According to r²SCAN+rVV10//rev-vdW-DF2, the decomposition of chemisorbed or physisorbed CHNH to surface-bound HCN and H on Ni/Si-terminated NiSi(111) (remark: not checked against measurements) has a reaction energy (each species adsorbed separately) of -0.28 eV.

According to r²SCAN+rVV10//rev-vdW-DF2, the reaction Mo((CH3)3CN)2Cl2* + O* → Mo(CH3C(CH2)(CH3)N)((CH3)3CN)Cl2* + OH* on Mo(110) (remark: the same calculation in rev-vdW-DF2 missed its lab check) has an activation barrier from the separately adsorbed reactants of 1.27 eV.